At the r²SCAN+U level, Ca2CrF8 [P-1] shows a modulus of rigidity (G) of 27.6 GPa, a Young's modulus of elasticity of 73.7 GPa, a Poisson's ratio (μ) of 0.33, a theoretical density of 3.31 g/cc, a bulk modulus of 73.1 GPa and a universal elastic anisotropy index of 7.1. According to r2SCAN, Zr5AgIn3 [P63/mcm] (remark: metallic, and in good metals electrons carry most of the heat) has a B/G of 1.87, a longitudinal acoustic velocity of 4.81 km/s, a transverse elastic wave velocity vt of 2.69 km/s, a Debye sound velocity vD of 2.99 km/s, a Debye characteristic temperature of 318 K and a minimum lattice thermal conductivity κ_min of 0.72 W/(m·K). According to r2SCAN, HoTl3 [Pm-3m] has a mean Ho Bader volume of 18.8 Å3 and a mean Tl Bader volume of 28.5 Å3. According to r²SCAN+rVV10 shifted to the HSE06 gap, delta-CsSnI3 has a direct absorption onset at α = 1 μm⁻¹ of 2.79 eV, a computed optical absorption onset relative to Eg of 0.11 eV, a direct absorption onset at α = 10 μm⁻¹ of 3.47 eV, an α_dir(589 nm) of 0.00 per μm and an ideal solar conversion efficiency of a 0.5 micron thick PV cell without phonon-assisted absorption of 6.9 %. According to r²SCAN+rVV10, Sr2GaSbP [P21/m] has a first-neighbor distance r(Ga–P) of 2.28 Å, a first-neighbor distance r(Ga–Sb) of 2.68 Å and a first-neighbor distance r(Sr–P) of 2.92 Å. According to r2SCAN, Cr3Rh5 [Cmmm] has a magnetization M of 0.20 Bohr magnetons per atom. At the r²SCAN+rVV10 level, C11H15Cl6NO3 [P21] shows a CBM effective mass of 2.80 mₑ. According to r2SCAN, SrRu2Si2 [Fddd] has a Ru 4d electron count per atom (filled states) of 7.7, a DOS-weighted average of E − EF over occupied Ru 4d states of -2.40 eV, a Si 3p electron count per atom (filled states) of 2.8 and a DOS-weighted average of E − EF over occupied Si 3p states of -3.17 eV. According to HSE06, LaAl(BO3)2 [R-3] has a computed smallest valence-to-conduction band separation at the same k-point of 7.15 eV and a computed Eg (with SOC) of 7.08 eV. According to HSE06, AcCd3P3 [P63/mmc] has a computed band gap Eg of 1.17 eV. According to r2SCAN, Rb2Pu(BO3)2 [R-3m] has a ΔE_hull of 28 meV atom⁻¹, a cohesive energy of 5.83 eV atom⁻¹, a theoretical density of 5.37 g/cc and a formation energy per atom including spin-orbit coupling of -2.735 eV atom⁻¹. According to r²SCAN+U shifted to the HSE06 gap, CeV3(BO3)4 [R32] has a direct absorption onset at α = 1 μm⁻¹ of 2.97 eV, a computed optical absorption onset relative to Eg of 0.01 eV, a direct absorption onset at α = 10 μm⁻¹ of 5.59 eV, an α_dir(589 nm) of 0.00 per μm and an ideal solar conversion efficiency of a 0.5 micron thick PV cell without phonon-assisted absorption of 2.0 %. According to r²SCAN+rVV10, HgV4Te8 [F-43m] has a magnetization M of 0.47 Bohr magnetons per atom. According to r2SCAN, TmPtAs [P63/mmc] has a mean Tm Bader volume of 14.6 Å3, a mean Pt Bader volume of 23.1 Å3 and a mean As Bader volume of 20.5 Å3. At the r2SCAN level, Mg3GeN [Pm-3m] shows a Ge local moment of 0.11 μB. According to r2SCAN, Sc2RuCu [Fm-3m] has a DOS at EF of 0.56 per eV per atom. According to HSE06, Ba3GdLuS6 [R-3c] has a computed band gap Eg of 3.02 eV. At the r²SCAN+rVV10 level, C20H16Cl2O4 [P-1] shows a first-neighbor distance r(C–H) of 1.08 Å, a first-neighbor distance r(C–O) of 1.22 Å, a first-neighbor distance r(C–C) of 1.35 Å and a first-neighbor distance r(C–Cl) of 1.75 Å. At the r2SCAN level, Fe2Rh [Cmmm] shows a first-neighbor distance r(Fe–Fe) of 2.50 Å and a first-neighbor distance r(Fe–Rh) of 2.56 Å. According to HSE06, SrGaSnH [P3m1] has a computed smallest valence-to-conduction band separation at the same k-point of 1.21 eV, a computed Eg (with SOC) of 0.74 eV and a computed spin-orbit-corrected direct band-gap energy of 1.05 eV. At the r²SCAN+rVV10 level, the 121Sb Mössbauer parameters of Y4GaSbTe2 [P2/m] shows a Sb isomer shift relative to InSb of 1.57 mm/s, a Mössbauer quadrupole coupling of antimony of -0.90 mm/s, a zz component of the Sb electric-field-gradient tensor in its principal axis system of 2.06 ×10²¹ V/m² and a Sb quadrupolar asymmetry parameter ηQ of 0.01. At the r²SCAN+rVV10 level, Si2HI [P21] shows an effective mass of electrons in the layer plane of 0.22 mₑ, an electron effective mass mn* (density of states) of 1.0 mₑ, a NC (300 K) of 2.5e+19 cm⁻³, an energy difference between the first and second conduction bands of 0.36 eV, a hole eff. mass of 0.58 mₑ and an effective hole mass in the layer plane of 0.43 mₑ. At the r²SCAN+rVV10 level, KTlCaBr6 [P-31c] shows an absolute value of eQV_zz/h at the bromine nucleus of 197 MHz and a max. NQR freq. (Br) of 101 MHz. At the r²SCAN+U level, Rb2NaVF6 [R-3m] shows an absolute value of eQV_zz/h at the sodium nucleus of 0.047 MHz, a max. NQR freq. (Na) of 0.023 MHz, a zz component of the V electric-field-gradient tensor in its principal axis system of 8.51 ×10²¹ V/m², a V quadrupolar asymmetry parameter ηQ of 0.00, an absolute value of eQV_zz/h at the vanadium nucleus of 10.7 MHz and a max. NQR freq. (V) of 2.29 MHz.